aqueous conversion of [Si(C4H4O6)(OH)3]⁻ (trigonal bipyramidal, singlet, ligand bound by 1 alcohol O and 1 carboxyl O, protonated at alcohol O and carboxyl O) to [Si(C4H3O6)(OH)2]⁻ (tetrahedral, singlet, ligand bound by 1 alcohol O and 1 carboxyl O, protonated at alcohol O), balanced by liquid water; ligand, in any protonation state: L-tartrate | PBE0-D3(BJ)/SMD//B3LYP-D4 with no outer waters (remark: not checked against measurements) | standard Gibbs energy change at 25 °C: 16.5 kJ/mol
aqueous conversion of [Zn(C2H3N3)2(H2O)4]²⁺ (octahedral, singlet, ligand bound by 2 ring N, protonated at ring N ×2) to [Zn(C2H3N3)2(H2O)3]²⁺ (trigonal bipyramidal, singlet, ligand bound by 2 ring N, protonated at ring N ×2), balanced by liquid water; ligand, in any protonation state: 1,2,4-triazole | ωB97M-V/SMD//B3LYP-D4 with 12 explicit outer waters and a learned potential's vibrations (remark: not checked against measurements; unsure by about 10 kJ/mol) | standard Gibbs energy change at 25 °C: 13.0 kJ/mol